Calculated properties

Formula & System & Theory & Remark & Infrared intensity per cell for polarization perpendicular to the surface [km/mol] \\
\hline
amorphous SiO2 with 4.1 OH per nm² & band of the Si-O stretch of O bonded to Hf and Si (mixed with the C-C stretch of CH3 bonded to C; the higher in wavenumber of 2 such; one mode per cell) at the reacting site before the step (O)2Hf(NEtMe)2* + H2O → (O)2Hf(NEtMe)(OH)* + HNEtMe (earlier: Hf(NEtMe)4 binds at O-H and loses NEtMe as HNEtMe, then the grafted group loses NEtMe as HNEtMe to another O-H), 1.5 nm² cell & GGA-PBEsol & not checked against measurements; one small patch, and a learned potential made the glass & 25 \\